DFT results

According to r²SCAN+U, SnW₂O₆ (P4₂/mnm) has a magnetic moment of 0.00 μB/atom.
According to DFT-r2SCAN, Au₃Sn (Pm3̄m) has a magnetic moment of 0.00 μB/atom.
At the DFT-r2SCAN level, SiB₂O₅ (P2₁2₁2₁) shows a magnetic moment of 0.00 μB/atom.
According to DFT-r2SCAN, NaSrLaZn3O6 (P212121) has a magnetic moment of 0.00 μB/atom.
According to r²SCAN+rVV10, KCu₂VTe₄ (Ama2) has a magnetic moment of 0.00 μB/atom.
At the DFT-r2SCAN level, Sc₅GeTe₄ (I4/m) shows a magnetic moment of 0.00 μB/atom.
According to r²SCAN+U, FeTi₃Nb₂O₁₂ (Cmmm) has a magnetic moment of 0.00 μB/atom.
According to DFT-r2SCAN, Pt₃HfO₈ (P2/m) has a magnetic moment of 0.00 μB/atom.
At the r²SCAN+rVV10 level, MgIn2SiP4 (I-42m) shows a magnetic moment of 0.00 μB/atom.
According to HSEsol, CaMgMn₂O₄ (Pmn2₁) has a magnetic moment of 0.00 μB/atom.
According to DFT-HSE06, Si5C2N4 (Cmc21) has a magnetic moment of 0.00 μB/atom.
At the DFT-PBEsol level, Ti4Ta11 (C2/m) shows a magnetic moment of 0.00 μB/atom.